Calculated properties

| crystal | case | method | maximum bond angle θ(F-W-N) [°] |
|---|---|---|---|
| gaseous WF5(NEtMe) | name: (ethylmethylamido)pentafluorotungsten | ωB97X-D3(BJ) | 179 |